r2SCAN gives beta-cristobalite SiO2 (space group I-42d, #122) (shear strain of +1.2% between the [110] and [001] directions) a ΔE vs. the undeformed cell of 0.421 meV/atom and a shear stress τ of 0.278 GPa.